Simulation summary

When MoAsF (R3m) (+0.75% [1-100] uniaxial strain) is calculated with PBE+D3(BJ), the strain energy E_s is 0.420 meV per atom and the σ (uniaxial, tension positive) is 1.304 GPa.
When Hf3CN2 (P21/m) (-1% biaxial strain parallel to (001)) is calculated with PET-OMAD-S (machine-learned potential), the strain energy E_s is 3.556 meV per atom and the direction-averaged in-plane stress σ_ip (positive for tension) is -4.941 GPa.
We ran LDA on lutetium fluoride (LuF3) (P-3m1) (-3.6% [0001] uniaxial strain) and found that its strain energy E_s is 23.14 meV per atom and its σ (uniaxial, tension positive) is -15.49 GPa.
We ran PBEsol on KRbAl2Ge2O8 (P3) (+3% biaxial strain in the (0001) plane, other dimensions held) and found that its strain energy E_s is 8.963 meV per atom and its direction-averaged in-plane stress σ_ip (positive for tension) is 3.119 GPa.